First-principles data

Formula & Space group & Functional & Mean atomic volume [Å³ per atom] \\
\hline
HfRuNiZn & Pmmm & optPBE-vdW & 14.7 \\